1. BaCaTaN3 [Cmcm], electrons: HSE06+SOC thermopower at 900 K for a doping level of 1e+18 cm⁻³ -630 μV/K, thermopower at 900 K for a doping level of 1e+19 cm⁻³ -433 μV/K, thermopower at 900 K for a doping level of 1e+20 cm⁻³ -245 μV/K, thermopower at 900 K for a doping level of 1e+21 cm⁻³ -115 μV/K
2. GaSiTe3 [P-31m], holes: r²SCAN+SOC (remark: The undoped crystal's own electrons and holes change the coefficient by 10 μV/K or more up to 10¹⁸ per cm³ at 300 K, up to 10¹⁹ at 600 K and up to 10²⁰ at 900 K, and the second set's often at heavier doping and lower temperature too. Those values, of which some even have their sign reversed, hang on the gap, and on giving electrons and holes the same relaxation time. r2SCAN usually makes a gap too narrow. HSE06 gives these bands a gap of 0.42 eV) thermopower at 900 K for a doping level of 1e+18 cm⁻³ -81 μV/K, thermopower at 900 K for a doping level of 1e+19 cm⁻³ -54 μV/K, thermopower at 900 K for a doping level of 1e+20 cm⁻³ 148 μV/K, thermopower at 900 K for a doping level of 1e+21 cm⁻³ 142 μV/K
3. NaAl(CO₃)(OH)₂ [Imma], free holes: r²SCAN+SOC (remark: The holes are so heavy that they may hop rather than move in bands, which the calculation assumes) thermopower at 900 K for a doping level of 1e+18 cm⁻³ 831 μV/K, thermopower at 900 K for a doping level of 1e+19 cm⁻³ 633 μV/K, thermopower at 900 K for a doping level of 1e+20 cm⁻³ 434 μV/K, thermopower at 900 K for a doping level of 1e+21 cm⁻³ 234 μV/K
4. LiTa3O8 [C2/c], holes: HSE06+SOC thermopower at 900 K for a doping level of 1e+18 cm⁻³ 790 μV/K, thermopower at 900 K for a doping level of 1e+19 cm⁻³ 592 μV/K, thermopower at 900 K for a doping level of 1e+20 cm⁻³ 394 μV/K, thermopower at 900 K for a doping level of 1e+21 cm⁻³ 205 μV/K
5. AgCuZnSnTe₄ [I4̄], conduction-band electrons: HSE06+SOC thermopower at 900 K for a doping level of 1e+18 cm⁻³ -93 μV/K, thermopower at 900 K for a doping level of 1e+19 cm⁻³ -189 μV/K, thermopower at 900 K for a doping level of 1e+20 cm⁻³ -156 μV/K
6. Ge₅Te₄S [Imm2], free holes: HSE06+SOC thermopower at 900 K for a doping level of 1e+18 cm⁻³ 174 μV/K, thermopower at 900 K for a doping level of 1e+19 cm⁻³ 329 μV/K, thermopower at 900 K for a doping level of 1e+20 cm⁻³ 219 μV/K, thermopower at 900 K for a doping level of 1e+21 cm⁻³ 99 μV/K
7. pyrite-type PdSb₂, conduction-band electrons: HSE06+SOC thermopower at 900 K for a doping level of 1e+18 cm⁻³ 30 μV/K, thermopower at 900 K for a doping level of 1e+19 cm⁻³ 30 μV/K, thermopower at 900 K for a doping level of 1e+20 cm⁻³ 28 μV/K, thermopower at 900 K for a doping level of 1e+21 cm⁻³ 6 μV/K
8. Li₂AgGe [R3̄m], conduction-band electrons: HSE06+SOC thermopower at 900 K for a doping level of 1e+18 cm⁻³ 9 μV/K, thermopower at 900 K for a doping level of 1e+19 cm⁻³ 9 μV/K, thermopower at 900 K for a doping level of 1e+20 cm⁻³ 9 μV/K, thermopower at 900 K for a doping level of 1e+21 cm⁻³ 9 μV/K
9. Bi₄SeS₅ [C2/m], conduction-band electrons: r²SCAN+SOC (remark: The undoped crystal's own electrons and holes change the coefficient by 10 μV/K or more up to 10¹⁸ per cm³ at 300 K, up to 10¹⁹ at 600 K and up to 10²⁰ at 900 K, and the second set's often at heavier doping and lower temperature too. Those values hang on the gap, and on giving electrons and holes the same relaxation time. r2SCAN usually makes a gap too narrow. HSE06 gives these bands a gap of 0.44 eV) thermopower at 900 K for a doping level of 1e+18 cm⁻³ -163 μV/K, thermopower at 900 K for a doping level of 1e+19 cm⁻³ -170 μV/K, thermopower at 900 K for a doping level of 1e+20 cm⁻³ -158 μV/K, thermopower at 900 K for a doping level of 1e+21 cm⁻³ -58 μV/K
10. low-cristobalite AlPO₄, conduction-band electrons: r²SCAN+SOC thermopower at 900 K for a doping level of 1e+18 cm⁻³ -559 μV/K, thermopower at 900 K for a doping level of 1e+19 cm⁻³ -362 μV/K, thermopower at 900 K for a doping level of 1e+20 cm⁻³ -176 μV/K
11. KInP₂S₇ [C2], conduction-band electrons: r²SCAN+SOC thermopower at 900 K for a doping level of 1e+18 cm⁻³ -732 μV/K, thermopower at 900 K for a doping level of 1e+19 cm⁻³ -534 μV/K, thermopower at 900 K for a doping level of 1e+20 cm⁻³ -335 μV/K, thermopower at 900 K for a doping level of 1e+21 cm⁻³ -133 μV/K
12. half-Heusler LiInSn [F-43m], electrons: HSE06+SOC thermopower at 900 K for a doping level of 1e+18 cm⁻³ -49 μV/K, thermopower at 900 K for a doping level of 1e+19 cm⁻³ -54 μV/K, thermopower at 900 K for a doping level of 1e+20 cm⁻³ -92 μV/K, thermopower at 900 K for a doping level of 1e+21 cm⁻³ -96 μV/K
13. Be(OH)₂ [P2₁2₁2₁], conduction-band electrons: HSE06+SOC thermopower at 900 K for a doping level of 1e+18 cm⁻³ -557 μV/K, thermopower at 900 K for a doping level of 1e+19 cm⁻³ -360 μV/K, thermopower at 900 K for a doping level of 1e+20 cm⁻³ -174 μV/K
14. Mg₄TiN₄ [P1̄], free holes: r²SCAN+SOC thermopower at 900 K for a doping level of 1e+18 cm⁻³ 822 μV/K, thermopower at 900 K for a doping level of 1e+19 cm⁻³ 624 μV/K, thermopower at 900 K for a doping level of 1e+20 cm⁻³ 426 μV/K, thermopower at 900 K for a doping level of 1e+21 cm⁻³ 230 μV/K
15. Tl₆TeO₁₂ [R3̄], conduction-band electrons: r²SCAN+SOC (remark: The undoped crystal's own electrons and holes change the coefficient by 10 μV/K or more up to 10¹⁸ per cm³ at 300 K, up to 10¹⁹ at 600 K and up to 10¹⁹ at 900 K, and the second set's often at heavier doping and lower temperature too. Those values hang on the gap, and on giving electrons and holes the same relaxation time. r2SCAN usually makes a gap too narrow. HSE06 gives these bands a gap of 0.81 eV) thermopower at 900 K for a doping level of 1e+18 cm⁻³ -93 μV/K, thermopower at 900 K for a doping level of 1e+19 cm⁻³ -92 μV/K, thermopower at 900 K for a doping level of 1e+20 cm⁻³ -68 μV/K
16. vacancy-ordered double perovskite Cs₂TeCl₆, free holes: r²SCAN+SOC thermopower at 900 K for a doping level of 1e+18 cm⁻³ 774 μV/K, thermopower at 900 K for a doping level of 1e+19 cm⁻³ 576 μV/K, thermopower at 900 K for a doping level of 1e+20 cm⁻³ 376 μV/K, thermopower at 900 K for a doping level of 1e+21 cm⁻³ 171 μV/K
17. SrCu₄As₂ [R3̄m], conduction-band electrons: HSE06+SOC thermopower at 900 K for a doping level of 1e+18 cm⁻³ -21 μV/K, thermopower at 900 K for a doping level of 1e+19 cm⁻³ -21 μV/K, thermopower at 900 K for a doping level of 1e+20 cm⁻³ -22 μV/K, thermopower at 900 K for a doping level of 1e+21 cm⁻³ -27 μV/K
18. AgSc(SO4)2 [C2/m], holes: r²SCAN+SOC (remark: The holes are so heavy that they may hop rather than move in bands, which the calculation assumes) thermopower at 900 K for a doping level of 1e+18 cm⁻³ 798 μV/K, thermopower at 900 K for a doping level of 1e+19 cm⁻³ 599 μV/K, thermopower at 900 K for a doping level of 1e+20 cm⁻³ 400 μV/K, thermopower at 900 K for a doping level of 1e+21 cm⁻³ 196 μV/K
19. PbSnS₃ [Pnma], conduction-band electrons: HSE06+SOC thermopower at 900 K for a doping level of 1e+18 cm⁻³ -701 μV/K, thermopower at 900 K for a doping level of 1e+19 cm⁻³ -503 μV/K, thermopower at 900 K for a doping level of 1e+20 cm⁻³ -306 μV/K, thermopower at 900 K for a doping level of 1e+21 cm⁻³ -117 μV/K
20. SrSnS₂ [P2₁/c], free holes: r²SCAN+SOC thermopower at 900 K for a doping level of 1e+18 cm⁻³ 585 μV/K, thermopower at 900 K for a doping level of 1e+19 cm⁻³ 389 μV/K, thermopower at 900 K for a doping level of 1e+20 cm⁻³ 210 μV/K, thermopower at 900 K for a doping level of 1e+21 cm⁻³ 93 μV/K
21. BaTe [Pm-3m], electrons: HSE06+SOC thermopower at 900 K for a doping level of 1e+18 cm⁻³ -608 μV/K, thermopower at 900 K for a doping level of 1e+19 cm⁻³ -412 μV/K, thermopower at 900 K for a doping level of 1e+20 cm⁻³ -226 μV/K, thermopower at 900 K for a doping level of 1e+21 cm⁻³ -98 μV/K
22. CsB₉H₁₄ [P1̄], conduction-band electrons: HSE06+SOC thermopower at 900 K for a doping level of 1e+18 cm⁻³ -748 μV/K, thermopower at 900 K for a doping level of 1e+19 cm⁻³ -550 μV/K, thermopower at 900 K for a doping level of 1e+20 cm⁻³ -351 μV/K, thermopower at 900 K for a doping level of 1e+21 cm⁻³ -147 μV/K
23. HgCd₂Se₂S [Cmc2₁], free holes: r²SCAN+SOC (remark: The undoped crystal's own electrons and holes change the coefficient by 10 μV/K or more up to 10¹⁸ per cm³ at 600 K and up to 10¹⁹ at 900 K, and the second set's often at heavier doping and lower temperature too. Those values, of which some even have their sign reversed, hang on the gap, and on giving electrons and holes the same relaxation time. r2SCAN usually makes a gap too narrow. HSE06 gives these bands a gap of 1.11 eV) thermopower at 900 K for a doping level of 1e+18 cm⁻³ -2 μV/K, thermopower at 900 K for a doping level of 1e+19 cm⁻³ 474 μV/K, thermopower at 900 K for a doping level of 1e+20 cm⁻³ 303 μV/K, thermopower at 900 K for a doping level of 1e+21 cm⁻³ 140 μV/K
24. Sr₃Ge₂B₆O₁₆ [P1̄], free holes: HSE06+SOC (remark: The holes are so heavy that they may hop rather than move in bands, which the calculation assumes) thermopower at 900 K for a doping level of 1e+18 cm⁻³ 829 μV/K, thermopower at 900 K for a doping level of 1e+19 cm⁻³ 631 μV/K, thermopower at 900 K for a doping level of 1e+20 cm⁻³ 432 μV/K, thermopower at 900 K for a doping level of 1e+21 cm⁻³ 234 μV/K
25. KLi2As [Pmmn], holes: r²SCAN+SOC thermopower at 900 K for a doping level of 1e+18 cm⁻³ 647 μV/K, thermopower at 900 K for a doping level of 1e+19 cm⁻³ 453 μV/K, thermopower at 900 K for a doping level of 1e+20 cm⁻³ 258 μV/K, thermopower at 900 K for a doping level of 1e+21 cm⁻³ 95 μV/K
26. PdSeO₃ [P2₁/m], free holes: r²SCAN+SOC (remark: The undoped crystal's own electrons and holes change the coefficient by 10 μV/K or more up to 10¹⁸ per cm³ at 900 K, and the second set's often at heavier doping and lower temperature too. Those values hang on the gap, and on giving electrons and holes the same relaxation time. r2SCAN usually makes a gap too narrow. HSE06 gives these bands a gap of 2.80 eV) thermopower at 900 K for a doping level of 1e+18 cm⁻³ 730 μV/K, thermopower at 900 K for a doping level of 1e+19 cm⁻³ 573 μV/K, thermopower at 900 K for a doping level of 1e+20 cm⁻³ 376 μV/K, thermopower at 900 K for a doping level of 1e+21 cm⁻³ 186 μV/K
27. Au₂HfTe₃ [C2/m], conduction-band electrons: r²SCAN+SOC (remark: The undoped crystal's own electrons and holes change the coefficient by 10 μV/K or more up to 10¹⁹ per cm³ at 600 K and up to 10²⁰ at 900 K, and the second set's often at heavier doping and lower temperature too. Those values hang on the gap, and on giving electrons and holes the same relaxation time. r2SCAN usually makes a gap too narrow. HSE06 gives these bands a gap of 0.71 eV) thermopower at 900 K for a doping level of 1e+18 cm⁻³ -72 μV/K, thermopower at 900 K for a doping level of 1e+19 cm⁻³ -142 μV/K, thermopower at 900 K for a doping level of 1e+20 cm⁻³ -283 μV/K, thermopower at 900 K for a doping level of 1e+21 cm⁻³ -118 μV/K
28. Mg₆Bi₂AsN [Fm3̄m], free holes: r²SCAN+SOC (remark: The undoped crystal's own electrons and holes change the coefficient by 10 μV/K or more up to 10¹⁸ per cm³ at 600 K and up to 10¹⁹ at 900 K, and the second set's often at heavier doping and lower temperature too. Those values, of which some even have their sign reversed, hang on the gap, and on giving electrons and holes the same relaxation time. r2SCAN usually makes a gap too narrow. HSE06 gives these bands a gap of 0.39 eV) thermopower at 900 K for a doping level of 1e+18 cm⁻³ -68 μV/K, thermopower at 900 K for a doping level of 1e+19 cm⁻³ 313 μV/K, thermopower at 900 K for a doping level of 1e+20 cm⁻³ 219 μV/K, thermopower at 900 K for a doping level of 1e+21 cm⁻³ 120 μV/K
29. KCuO₂ [Cmcm], conduction-band electrons: HSE06+SOC thermopower at 900 K for a doping level of 1e+18 cm⁻³ -810 μV/K, thermopower at 900 K for a doping level of 1e+19 cm⁻³ -612 μV/K, thermopower at 900 K for a doping level of 1e+20 cm⁻³ -414 μV/K, thermopower at 900 K for a doping level of 1e+21 cm⁻³ -223 μV/K
30. ZnBeO₂ [I4̄2d], free holes: HSE06+SOC thermopower at 900 K for a doping level of 1e+18 cm⁻³ 855 μV/K, thermopower at 900 K for a doping level of 1e+19 cm⁻³ 657 μV/K, thermopower at 900 K for a doping level of 1e+20 cm⁻³ 459 μV/K, thermopower at 900 K for a doping level of 1e+21 cm⁻³ 267 μV/K
31. Zn2PN3 [Cmc21], holes: r²SCAN+SOC thermopower at 900 K for a doping level of 1e+18 cm⁻³ 776 μV/K, thermopower at 900 K for a doping level of 1e+19 cm⁻³ 577 μV/K, thermopower at 900 K for a doping level of 1e+20 cm⁻³ 382 μV/K, thermopower at 900 K for a doping level of 1e+21 cm⁻³ 201 μV/K
32. Ba₄SrAu₂O₈ [I4/mmm], free holes: HSE06+SOC thermopower at 900 K for a doping level of 1e+18 cm⁻³ 788 μV/K, thermopower at 900 K for a doping level of 1e+19 cm⁻³ 590 μV/K, thermopower at 900 K for a doping level of 1e+20 cm⁻³ 393 μV/K, thermopower at 900 K for a doping level of 1e+21 cm⁻³ 202 μV/K